Simulation summary

1. BaV(BO3)2 (R-3): r²SCAN+U maximum on-site magnetic moment 0.84 μ_B, μ_0M 0.10 T, energetic preference for ferromagnetism over the lowest-lying alternative ordering 0.0 meV per magnetic atom
2. Mn₅Fe₂O₈ (#119): r²SCAN+U maximum on-site magnetic moment 4.01 μ_B, μ_0M 0.29 T, energetic preference for ferromagnetism over the lowest-lying alternative ordering -248.2 meV per magnetic atom
3. KNaSn2Bi2 (P63mc): r2SCAN formation enthalpy -0.29 eV per atom
4. Sc₂Cu₂Be₁₅ (#12): PBE magnetic moment 0.00 μ_B/atom
5. BaS·2H2O (P4mm): r²SCAN+rVV10 theoretical electronic band gap 4.13 eV
6. PtSnS (#29): r²SCAN+rVV10 formation enthalpy -0.68 eV per atom
7. LiCrBO₄ (#82): PBE maximum on-site magnetic moment 1.48 μ_B, μ_0M 0.00 T, energetic preference for ferromagnetism over the lowest-lying alternative ordering -1 meV per magnetic atom
8. Li2Cu3Al (P4/mmm): r2SCAN theoretical electronic band gap 0.00 eV
9. LiMnSbSe4 (I-4): r2SCAN density ρ 4.41 g/cc, atomization energy per atom 3.11 eV per atom
10. MnCr₅S₈ (#119): r2SCAN atomic volume 18.2 Å³ per atom
11. beta-LuAlB₄: PBE density ρ 6.90 g/cc, decomposition energy (negative if stable) -37 meV atom⁻¹, atomization energy per atom 5.91 eV per atom, electronic density of states at the Fermi level N(E_F) 0.12 per eV per atom
12. LaMnGa (#129): r²SCAN with spin-orbit coupling in second variation orbital moment m_L of the most magnetic atom calculated with r²SCAN -0.009 μ_B
13. Co₅Ni (#123): r2SCAN magnetic moment 1.71 μ_B/atom
14. NaCuFe₂Se₃S (#1): r2SCAN theoretical direct band gap 0.98 eV
15. β-Cu2P2O7 (C2/m), compare: mixture: PBE E_g (PBE) 0.89 eV
16. IrSi₃BAs₄ (#1), start: r²SCAN: GW (G₀W₀@r²SCAN) theoretical electronic band gap 2.28 eV